DFT results

[r2SCAN+rVV10] monoclinic PbLa4I5 (C2/m, No. 12): density = 5.84 g/cm³, energy above competing phases = 28 meV/atom, cohesive energy = 4.15 eV/atom, states at Fermi level = 0.55 per eV per atom